{"compound": "decomposition of adsorbed SiH₃SiH to adsorbed SiH₃ and adsorbed SiH on Si/Ti-terminated Ti₅Si₃(0001)", "method": "r²SCAN+rVV10//rev-vdW-DF2", "remark": "the same calculation in rev-vdW-DF2 missed its lab check; run without spin, with rev-vdW-DF2's change with spin added; the program warned about an electronic state; an earlier saddle may be higher", "activation energy (Ea) relative to the adsorbed reactant state [eV]": 0.33}
{"compound": "loss of one N atom from adsorbed CHC(C)N to the Co/Si-terminated CoSi₂(110) surface, leaving CHCC* and N*", "method": "RPBE//rev-vdW-DF2", "activation energy (Ea) relative to the adsorbed reactant state [eV]": 1.36}
{"compound": "loss of one H atom from adsorbed CH₂CCH to the Al/Ru-terminated RuAl(110) surface, leaving CHCCH* and H*", "method": "RPBE//rev-vdW-DF2", "activation energy (Ea) relative to the adsorbed reactant state [eV]": 0.81}
{"compound": "the reaction CH3OH* → CH2OH* + H* on Ru(0001) precovered with 1.3 dmpd per nm²", "system": "1.59 nm² cell, dmpd: 2,4-dimethylpentadienyl", "method": "optB88-vdW//rev-vdW-DF2", "remark": "the same calculation in rev-vdW-DF2 missed its lab check on clean surfaces' barriers", "activation energy (Ea) relative to the adsorbed reactant state [eV]": 0.79, "reverse Ea relative to isolated adsorbed products [eV]": 0.98}
{"compound": "N₂H₄* → NH₂NH* + H* on Mo(110) precovered with 5.3 Cl/nm²", "system": "1.12 nm² of surface per periodic cell", "method": "RPBE//rev-vdW-DF2", "remark": "the layer rearranges into a higher form than its reference, and a lower one may exist", "activation energy (Ea) relative to the adsorbed reactant state [eV]": 0.77, "reverse Ea relative to isolated adsorbed products [eV]": 1.60, "transition-state destabilisation relative to the clean surface, both energies referenced to the gas (positive = less stable) [eV]": 0.49}
{"compound": "reaction Rh(EtCp)(chd)* → Rh(cyclo[CH2CHCHCHCHCH])(EtCp)* + H* on Rh(100)", "system": "chd: 1,3-cyclohexadiene", "method": "r²SCAN+rVV10//rev-vdW-DF2", "remark": "the same calculation in rev-vdW-DF2 missed its lab check; a lower path, on which other bonds change too, may exist", "activation energy (Ea) relative to the adsorbed reactant state [eV]": 1.08, "apparent activation energy relative to the gas-phase reactant [eV]": -1.26}
{"compound": "H atom transfer from adsorbed AlHF to the Al-terminated NiAl(100) surface, leaving AlF*", "method": "rev-vdW-DF2", "remark": "this method missed its lab check", "activation energy (Ea) relative to the adsorbed reactant state [eV]": 0.38}
{"compound": "the reaction CH3NC(CH)N* → CH3NCCH* + N* on Al/Cu-terminated θ-CuAl2(101)", "method": "RPBE//rev-vdW-DF2", "remark": "the surface itself rearranges", "activation energy (Ea) relative to the adsorbed reactant state [eV]": 1.16}
{"compound": "Ir(acac)3* ⟶ Ir(CH₃C(O)CC(CH₃)O)(acac)2* + H* over Ir(211) at a precoverage of 5.5 NH nm⁻²", "system": "1.82 nm² cell, acac: acetylacetonate", "method": "rev-vdW-DF2", "remark": "this method missed its lab check on clean surfaces' barriers; the layer rearranges into a higher form than its reference, and a lower one may exist; the search may have missed a lower arrangement of the layer", "activation energy (Ea) relative to the adsorbed reactant state [eV]": 0.88, "transition-state destabilisation relative to the clean surface, both energies referenced to the gas (positive = less stable) [eV]": 2.15}
{"compound": "reaction Cu(CF3C(O)CC(CF3)O)(hfac)* → Cu(hfac)* + CF3C(O)CC(CF3)O* on Al/Cu-terminated η2-CuAl(001) (axes b < c < a)", "system": "hfac: hexafluoroacetylacetonate", "method": "r²SCAN+rVV10//rev-vdW-DF2", "remark": "the same calculation in rev-vdW-DF2 missed its lab check; only an estimate, as no saddle converged", "activation energy (Ea) relative to the adsorbed reactant state [eV]": 0.68}
{"compound": "decomposition of SiFN(CH₃)₂* into SiN(CH₃)₂* and F* over Si/Ti-terminated TiSi₂(131) in the C54 phase (lattice constants ordered a < b < c)", "method": "rev-vdW-DF2", "remark": "this method missed its lab check", "activation energy (Ea) relative to the adsorbed reactant state [eV]": 0.11}
{"compound": "reaction Pt(CH3)3(Cp)* → Pt(CH3)3* + (Cp)* on Si-terminated PtSi(011) (axes b < a < c) precovered with 15.8 Si per nm²", "system": "1.58 nm² of surface per periodic cell", "method": "rev-vdW-DF2", "remark": "this method missed its lab check on clean surfaces' barriers; the search may have missed a lower arrangement of the layer; DFT didn't follow the whole path", "activation energy (Ea) relative to the adsorbed reactant state [eV]": 0.40, "apparent activation energy relative to the gas-phase reactant [eV]": -0.23}
{"compound": "Zr(C₂H₄)Cl₃(ads) → ZrCl₃(ads) + C₂H₄(ads) on Al-terminated ZrAl3-type ZrAl₃(110)", "method": "rev-vdW-DF2", "remark": "this method missed its lab check", "activation energy (Ea) relative to the adsorbed reactant state [eV]": 1.12}
{"compound": "Si₂Cl₆(ads) → 2 SiCl₃(ads) on NbSi₂(101̄2) (Si-terminated) with a preadsorbed Br coverage of 5.2 nm⁻²", "system": "1.53 nm² of surface per periodic cell", "method": "RPBE//rev-vdW-DF2", "remark": "the surface itself rearranges; the barrier may be too low, as DFT didn't follow the whole path; the reactant is unbound in this method, so this means little", "activation energy (Ea) relative to the adsorbed reactant state [eV]": 2.02}
{"compound": "the reaction SiHN(C(CH3)(NCH3))(CH3)* → Me-amd* + SiH* on Ni/Si-terminated NiSi(010) (axes b < a < c)", "system": "Me-amd: N,N'-dimethylacetamidinate", "method": "rev-vdW-DF2", "remark": "this method missed its lab check", "activation energy (Ea) relative to the adsorbed reactant state [eV]": 0.46}
{"compound": "dissociation of adsorbed Mo(C₆H₆)₂ into adsorbed Mo(C₆H₆) and C₆H₆ on the Si-terminated (112) surface of tetragonal MoSi₂ carrying 3.6 N(CH₃)₂ per nm²", "system": "1.65 nm² of surface per periodic cell", "method": "optB88-vdW//rev-vdW-DF2", "remark": "the same calculation in rev-vdW-DF2 missed its lab check on clean surfaces' barriers; the barrier may be too high, as the path starts above the reactants' lowest state; only an estimate, as no saddle converged", "activation energy (Ea) relative to the adsorbed reactant state [eV]": 2.15, "apparent activation energy relative to the gas-phase reactant [eV]": 1.21}